DFT results

| Formula | Symmetry | Case | Functional | Remark | Result |
|---|---|---|---|---|---|
| InBi | P4/nmm | Hf substituting for In, 1 in 16 | vdW-DF3-opt1 | doubtful: it includes the strain energy of another functional's geometry | substitution energy 0.7 eV |
| sodium diselenide(11-20) slab | P63/mmc | t_film = 4.7 Å | HISS | doubtful: it includes the strain energy of another functional's geometry | surface energy 0.3 J/m² |
| Ag2CdGeS2Se2 | Fmm2 | - | r²SCAN | - | calculated band gap 0.5 eV |
| FePd6Zn5 | C2/m | - | PBEsol | - | density of states within about 0.4 eV of the Fermi level 0.426 states/eV per atom; spin polarisation near the Fermi level -44.15 %; largest spin moment on one atom 3.131 μB |
| PtNi3Si4(010) slab | P21/m | t_film = 5.1 Å | PBEsol | - | surface energy 2.0 J/m² |
| AuRhO2 | P63/mmc | (10-10) surface, 10.6 Å film | PBEsol | - | surface energy 1.1 J/m² |
| NiAu4(110) slab | I4/m | t_film = 13.4 Å | mBEEF | - | work function 5.2 eV |
| kesterite Cu2ZnGeS4 | I-4 | B substituting for Ge, 1 in 4 | r²SCAN | doubtful: the moment doesn't fit the electron count, so bands are partly filled on this k-mesh | net spin moment of the cell 0.775 μB; largest spin moment on one atom 0.094 μB |
| Cs2VBr6 | Fm-3m | Sb substituting for V, 1 in 4 | WC | - | net spin moment of the cell 4 μB; largest spin moment on one atom 1.387 μB |
| Sc3IrRh2Sn3(10-10) slab | P-62m | t_film = 12.8 Å | PBEsol | - | work function 4.1 eV |
| KLi6BiO6 | R-3m | substitutional Sn on the Bi site, 1 out of 4 | MACE-MPA-0 (machine-learned potential) | - | substitution energy -0.9 eV |
| ordered Hf0.8Zr0.2Se1.6Te0.4 | Cm | - | LDA | - | density of states within about 0.4 eV of the Fermi level 0.197 states/eV per atom |
| GaAl2BP4 | P3m1 | (11-20) surface, 3.7 Å film | HSE03 | - | calculated smallest direct gap 1.872 eV |
| HfNb2Sb | Cmcm | substitutional Sn on the Sb site, with 25% tin | LDA (VWN) | - | density of states within about 0.4 eV of the Fermi level 0.755 states/eV per atom |
| Zn2MnNbO6 | P1 | - | r2SCANh | - | calculated band gap 1.9 eV |
| zinc indium selenide | P-42m | - | v2-sregTM | - | mean electron effective mass 0.15 electron masses |